Computed values

ScMg3 (space group I-43m), (111) surface by r²SCAN → surface energy 0.85 J/m2
N₂OTi₂ (space group #1) by r2SCAN+rVV10 → bulk modulus 237 GPa